- BaMg6Al2 (P4/mmm, no. 123), Cd dopant on a Mg site (Cd_Mg) (12-fold site), 1 out of 48: r²SCAN DOS within ~0.4 eV of EF 0.402 states/eV per atom
- Co6AlGe (P4/mmm, no. 123), neutral Al-on-Co antisite defect (Al_Co) (site 3 of 3), calculated in a cell of 32 atoms: PBEsol DOS within ~0.4 eV of EF 1.219 states/eV per atom, spin polarization ratio near the Fermi energy -64.27 %, net spin magnetisation per cell 28.95 μB, largest single-site spin moment (m_max) 1.587 μB
- Co5Cu2 (P3m1, no. 156), Pt dopant on a Co site (Pt_Co) (site 10 of 10), x_Pt = 10%: HSE06 DOS within ~0.4 eV of EF 0.315 states/eV per atom, spin polarization ratio near the Fermi energy -29.53 %, net spin magnetisation per cell 16.73 μB, largest single-site spin moment (m_max) 2.097 μB
- PuCo2Si2 (Fmmm, no. 69): PBEsol DOS within ~0.4 eV of EF 1.724 states/eV per atom, largest single-site spin moment (m_max) 4.626 μB
- ZrFe3B2 (P6/mmm), Cu substituting for Fe, 1 in 18: PBEsol DOS within ~0.4 eV of EF 0.822 states/eV per atom, spin polarization ratio near the Fermi energy -31.54 %, net spin magnetisation per cell 11.12 μB, largest single-site spin moment (m_max) 0.945 μB
- In4PSb3 (R3m): HSE06 DOS within ~0.4 eV of EF 0.044 states/eV per atom
- Ge3Si7C2 (Cm, no. 8), neutral missing Si atom (v_Si) (site 4 of 7), calculated in a cell of 36 atoms: GFN1-xTB (tight binding) DOS within ~0.4 eV of EF 0.238 states/eV per atom
- Au5Ag (P4/mmm), neutral C interstitial, 24-atom cell: HSE03 DOS within ~0.4 eV of EF 0.267 states/eV per atom
- LaV2Si2C (P4/mmm, no. 123), Ge dopant on a Si site (Ge_Si), 1 out of 8: r²SCAN DOS within ~0.4 eV of EF 0.615 states/eV per atom
- CaLa2Ag2Al7 (R3m, no. 160): PBEsol DOS within ~0.4 eV of EF 0.437 states/eV per atom, enthalpy of mixing ΔH_mix from the R-3m end members Ca3Ag2Al7 and La3Ag2Al7 4.628 meV per atom
- ZrNb4VIr2 (P-4m2, no. 115): r²SCAN DOS within ~0.4 eV of EF 0.696 states/eV per atom, enthalpy of mixing ΔH_mix from the P-4m2 end members ZrNb5Ir2 and ZrV5Ir2 14.07 meV per atom
- Sn4S6SeTe (P3m1, no. 156), Sb dopant on a Sn site (Sb_Sn) (site 4 of 4), 1 out of 16: optB88-vdW DOS within ~0.4 eV of EF 0.164 states/eV per atom
- Zr5Al3N (P63/mcm, no. 193), Ge dopant on an Al site (Ge_Al), 1 out of 12: PBEsol DOS within ~0.4 eV of EF 0.691 states/eV per atom
- CoPtNi3Al3 (Pm, no. 6), neutral missing Al atom (v_Al) (site 2 of 3), calculated in a cell of 24 atoms: HSE06 DOS within ~0.4 eV of EF 0.390 states/eV per atom
- LaAuCu4 (F-43m, no. 216): WC DOS within ~0.4 eV of EF 0.464 states/eV per atom
- PtPbAsO6 (P312, no. 149): r²SCAN+rVV10 DOS within ~0.4 eV of EF 0.327 states/eV per atom
- Ca2TaPt3Si4 (C222, no. 21), Au dopant on a Pt site (Au_Pt) (4-fold site), 1 out of 9: HSE06 DOS within ~0.4 eV of EF 0.317 states/eV per atom
- Zr2PdCu3In2 (P-4m2, no. 115), Ag dopant on an In site (Ag_In), 1 out of 8: PBEsol DOS within ~0.4 eV of EF 0.343 states/eV per atom
- MgZr6Al (P4/mmm), Mn substituting for Mg, 1 in 4: BEEF-vdW DOS within ~0.4 eV of EF 1.029 states/eV per atom, spin polarization ratio near the Fermi energy -0.44 %, largest single-site spin moment (m_max) 3.722 μB
- ScRh2CoB (P4/mmm, no. 123): PBEsol DOS within ~0.4 eV of EF 0.551 states/eV per atom, spin polarization ratio near the Fermi energy -40.98 %, largest single-site spin moment (m_max) 0.797 μB
- Ti6FeGe2 (P-62m), neutral Fe-on-Ge antisite, 27-atom cell: HSE06 DOS within ~0.4 eV of EF 0.645 states/eV per atom, spin polarization ratio near the Fermi energy 0.22 %, net spin magnetisation per cell 1.178 μB, largest single-site spin moment (m_max) 3.004 μB
- Cu3In2 (P-3m1, no. 164): HSE03 DOS within ~0.4 eV of EF 0.199 states/eV per atom
- CuAl3 (I4/mmm, no. 139), Cd dopant on an Al site (Cd_Al) (site 1 of 2), 1 out of 24: r²SCAN DOS within ~0.4 eV of EF 0.353 states/eV per atom
- Be12Fe (I4/mmm, no. 139), Pt dopant on a Fe site (Pt_Fe), 1 out of 4: LDA DOS within ~0.4 eV of EF 0.179 states/eV per atom
- LaPdGa2Al4 (P4/mmm): TASK DOS within ~0.4 eV of EF 0.195 states/eV per atom
- Ba2Zn4In3Sn (P-4m2, no. 115), Al dopant on a Zn site (Al_Zn) (site 2 of 3), 1 out of 16: WC DOS within ~0.4 eV of EF 0.408 states/eV per atom
- RhPt6Au (P4/mmm, no. 123), Hg dopant on an Au site (Hg_Au), 1 out of 4: PBEsol DOS within ~0.4 eV of EF 1.419 states/eV per atom
- A15 triniobium germanide, Rh dopant on a Ge site (Rh_Ge), 1 out of 8: PBEsol DOS within ~0.4 eV of EF 0.987 states/eV per atom
- molybdenum mononitride (P3m1, no. 156), Re dopant on a Mo site (Re_Mo), 1 out of 18: rVV10 DOS within ~0.4 eV of EF 0.556 states/eV per atom
- ZrCo3Si2 (C2/m, no. 12), neutral interstitial H (H_i), calculated in a cell of 36 atoms: LDA DOS within ~0.4 eV of EF 0.702 states/eV per atom
- Mo3Ru (Pm-3n, no. 223), Co dopant on a Ru site (Co_Ru), x_Co = 25%: r²SCAN DOS within ~0.4 eV of EF 0.974 states/eV per atom, spin polarization ratio near the Fermi energy -1.06 %, net spin magnetisation per cell 3.214 μB, largest single-site spin moment (m_max) 1.781 μB
- SrMg2In9 (P4/mmm, no. 123), neutral Sr-on-Mg antisite defect (Sr_Mg), calculated in a cell of 24 atoms: r²SCAN+D3(BJ)-ATM+SOC DOS within ~0.4 eV of EF 0.411 states/eV per atom